{"formula": "Al₄CoScSi", "sg": "P4/mmm, #123", "xc": "PBEsol", "formation energy [eV/atom]": -0.48}
{"formula": "InPdNi₄P", "sg": "P4/mmm, #123", "xc": "r²SCAN", "theoretical density [g/cm³]": 9.00, "energy relative to the most stable decomposition products [meV atom⁻¹]": 31, "cohesive energy per atom [eV/atom]": 4.46, "electronic density of states at the Fermi level N(EF) [per eV per atom]": 0.20}
{"formula": "Pt₂Li₃BC", "sg": "P6̄m2, #187", "xc": "r2SCAN+rVV10", "theoretical density [g/cm³]": 9.46, "energy relative to the most stable decomposition products [meV atom⁻¹]": -1, "cohesive energy per atom [eV/atom]": 4.98, "electronic density of states at the Fermi level N(EF) [per eV per atom]": 0.18}
{"formula": "LaBN", "sg": "Cmcm", "xc": "PBEsol", "Allen–Dynes logarithmic average frequency [meV]": 31.3, "intrinsic London penetration depth [nm]": 57, "ξ_clean [nm]": 90, "relative spread of the superconducting gap Δk across the Fermi surface [%]": 50, "λep⟨(ħω)²⟩ [meV²]": 1231}
{"formula": "Tl₂SeO₃ (thallium selenite)", "sg": "P3̄, #147", "xc": "DD-r2SCANH with spin-orbit coupling", "DD-r2SCANH minimum direct gap minus fundamental gap [eV]": 0.20}
{"formula": "Bi₂GeWO₈", "sg": "I4̄, #82", "xc": "r²SCAN", "net magnetization [μB per atom]": 0.00}
{"formula": "orthorhombic TlF", "sg": "Pbcm", "xc": "HSE06", "calculated Eg (direct) [eV]": 3.93}
{"formula": "tetragonal lithium indium oxide", "xc": "PBE", "remark": "without LO-TO splitting", "highest optical phonon frequency at Γ [cm^-1]": 528}